Simulation summary

## InGa4Sb5 in Cm, monoclinic, neutral V_Sb (site 1 of 5), 30 atoms/cell
DFT-PBEsol results
average nearest-neighbor outward relaxation at the defect site: -0.498 Å
maximum host-atom displacement Δr_max: 0.895 Å